cubic BAs (F-43m, cubic), Cu interstitial, charge +1, no free-carrier scattering, 1e20 defects/cm³
functional: r²SCAN + T-matrix and Boltzmann transport
remark: this method missed its lab check on dopants that give free carriers
LTC at room temperature with the defect modelled as massless and altering only the interatomic force constants: 205 W/(m K)

CH2CO* → CH2C* + O* on W(110)
functional: r²SCAN+rVV10//rev-vdW-DF2
remark: not checked against measurements
ΔE of reaction with adsorbates at infinite separation: -1.88 eV

Re(0001) with 3.8 F per nm² on its terrace, etch step *ReF5 + *F → ReF6(g) (the Re is an adatom, and takes F from the terrace), 1.05 nm² cell
functional: r²SCAN+rVV10
net Bader charge on the reacting F atom at the saddle point: -0.67 e

N_O in amorphous In-Ga-Zn-O (In:Ga:Zn = 2:1:2), at an O site originally bonded to Ga at 1.82 Å, Ga at 1.85 Å, Zn at 1.98 Å
functional: DD-PBE0
remark: a learned potential made the glass; not checked against measurements, and a related check on crystals missed; a single hole may be bound too weakly; one site in one model
trap depth Ec − Et (+/0): 1.04 eV
trap depth Ec − Et (0/−): 0.98 eV
trap level Et − Ev (+/0): 2.05 eV
trap level Et − Ev (0/−): 2.12 eV